DFT results

(111)-oriented silicon in which every top surface atom carries one H atom, etch step (*Si)3Si(OH) + H2O(g) → (*Si)2Si(OH)2 + *SiH (H2O breaking the Si-Si back bond), 1.15 nm² cell
functional: transition-state theory on r²SCAN+rVV10
remark: this method missed its lab check on barriers
log10 of the rate of crossing the barrier in s⁻¹ (from the gas at 1 Torr, per free site, 25 °C): -22.4
log10 of the rate of crossing the barrier in s⁻¹ (from the gas at 1 Torr, per free site, 250 °C): -12.0
log10 of the rate of crossing the barrier in s⁻¹ (from the gas at 1 Torr, per free site, 600 °C): -6.3
log10 of the rate constant of crossing the barrier in s⁻¹ (from the adsorbed state, 25 °C): -19.2
log10 of the rate constant of crossing the barrier in s⁻¹ (from the adsorbed state, 250 °C): -6.0
log10 of the rate constant of crossing the barrier in s⁻¹ (from the adsorbed state, 600 °C): 1.1

α-cristobalite SiO2(101) with 4.9 single silanols per nm², reaction O-AlMeCl* + H2O → O-AlCl(OH)* + CH4 (co-reactant's ligand exchange; following O-H* + AlMe2Cl → O-AlMeCl* + CH4; the grafted Al is bonded to one O and one OH of the surface), 1.63 nm² cell
functional: transition-state theory on ωB97M-V//r²SCAN+rVV10
remark: r2SCAN+rVV10 missed its lab check on barriers
log10 of the rate of crossing the barrier in s⁻¹ (from the gas at 1 Torr, per free site, 200 °C): -1.5
log10 of the rate of crossing the barrier in s⁻¹ (from the gas at 1 Torr, per free site, 300 °C): -1.1
log10 of the rate of crossing the barrier in s⁻¹ (from the gas at 1 Torr, per free site, 400 °C): -0.8
log10 of the rate constant of crossing the barrier in s⁻¹ (from the adsorbed state, 100 °C): -4.5
log10 of the rate constant of crossing the barrier in s⁻¹ (from the adsorbed state, 200 °C): -1.0
log10 of the rate constant of crossing the barrier in s⁻¹ (from the adsorbed state, 300 °C): 1.2